Simulation summary

- antifluorite potassium selenide: DFT-PBE energy of formation -1.11 eV/atom; vs experiment: formation enthalpy -372.6 kJ/mol
- NaPbFe2O6 (space group Fm-3m), double counting: following, kelvin: 600: PBEsol+DMFT at 600 K, paramagnetic paramagnet's gap by DMFT 0.0 eV, paramagnet's largest lasting local moment along one axis by DMFT 3.3 μB, largest instantaneous local moment along one axis by DMFT 3.51 μB
- RbNaO (space group P4/nmm): r2SCAN+rVV10 shear modulus 20 GPa, Young's modulus 51 GPa
- Ta2V3Os3 (space group Pm): DFT-r2SCAN volume 14.8 Å³/atom
- CsSrCl3 (cesium strontium chloride) (space group P2_13): DFT-r2SCAN density 2.83 g/cm³, cohesive energy 3.86 eV/atom
- HfTiO2 (space group P-6): DFT-r2SCAN density 9.34 g/cm³, energy above competing phases 135 meV/atom, cohesive energy 6.95 eV/atom, states at Fermi level 0.03 per eV per atom
- PdICl (space group R-3): r2SCAN+rVV10 energy of formation -0.46 eV/atom
- ScRe (space group Pm-3m), (211) surface: DFT-r2SCAN surface energy 0.52 J/m2
- ScGaO3 (space group R3c): DFT-PBE volume 11.0 Å³/atom
- TaVGeC (space group P6_3mc): DFT-r2SCAN volume 13.0 Å³/atom
- nickeline (nickel arsenide) (space group P6_3/mmc): r2SCAN+rVV10 net moment 0.00 μB/atom
- Cs2Mn5O9 (space group P-3m1): DFT-PBEsol density 5.42 g/cm³